{"formula": "Zr2N", "sg": "I41/amd", "case": "(101) surface, 8.1 Å film", "xc": "WC", "remark": "doubtful: it includes the strain energy of another functional's geometry", "surface energy [J/m2]": 2.29}
{"formula": "hexagonal Y3PtIn5", "sg": "No. 189", "case": "(10-10) face, 6.4 Å thin film", "xc": "DFT-HSE06", "remark": "doubtful: it includes the strain energy of another functional's geometry", "surface energy [J/m2]": 1.12}
{"formula": "orthorhombic TiRhSi", "sg": "No. 62", "case": "(100) face, 9.3 Å thin film", "xc": "PET-OMat-S (machine-learned potential)", "surface energy [J/m2]": 2.26}
{"formula": "cubic Fr2Se", "sg": "No. 225", "case": "(110) face, 8.9 Å thin film", "xc": "DFT-r2SCAN", "surface energy [J/m2]": 0.20}
{"formula": "Sr3Au2Sn2", "sg": "C2/m", "case": "(001) surface, 7.6 Å film", "xc": "r²SCAN+D3(BJ)-ATM", "surface energy [J/m2]": 0.82}
{"formula": "TiO2-II", "case": "(110) face, 10.5 Å thin film", "experiment": "TiO2 (rutile, P42/mnm): mean surface energy = 2.2 J/m² (anhydrous surface)", "xc": "OFR2", "remark": "doubtful: it includes the strain energy of another functional's geometry", "surface energy [J/m2]": 1.14}
{"formula": "monoclinic Pb4STe3", "sg": "No. 12", "case": "(100) face, 7.3 Å thin film", "xc": "DFT-r2SCAN", "surface energy [J/m2]": 0.59}
{"formula": "orthorhombic MnAl2", "sg": "No. 70", "case": "(010) face, 7.9 Å thin film", "xc": "DFT-HSE06", "remark": "doubtful: it includes the strain energy of another functional's geometry", "surface energy [J/m2]": 1.25}
{"formula": "tetragonal SrNiSi3", "sg": "No. 107", "case": "(100) face, 12.4 Å thin film", "xc": "MACE-MPA-0 (machine-learned potential)", "surface energy [J/m2]": 0.93}
{"formula": "Zr6SiSb2", "sg": "P-62m", "case": "(10-10) surface, 19.5 Å film", "xc": "optPBE-vdW", "remark": "doubtful: it includes the strain energy of another functional's geometry", "surface energy [J/m2]": 1.51}
{"formula": "tetragonal WFePt2", "sg": "No. 139", "case": "(100) face, 7.5 Å thin film", "xc": "DFT (LDA)", "remark": "doubtful: it includes the strain energy of another functional's geometry", "surface energy [J/m2]": 2.99}
{"formula": "Sr2PbO4-type Mn2GeO4", "case": "(010) face, 4.6 Å thin film", "xc": "rigid-ion Morse (force field)", "remark": "not the ground state", "surface energy [J/m2]": 1.68}